Simulation summary

benzene adsorbed on bare CoSi2(111), ending in a Si-Co-Si trilayer, intact molecule, surface coverage 0.91 nm^-2 by vdW-DF2 -> shortest adsorbate–surface C–Co distance 2.27 Å
cyclo-C(CH2CH3)CH2CH2CH2CH adsorbed on Co(0001) by rev-vdW-DF2 -> shortest C-Co distance (adsorbate C, surface Co) 2.07 Å, longest C–C bond in the adsorbed species 1.54 Å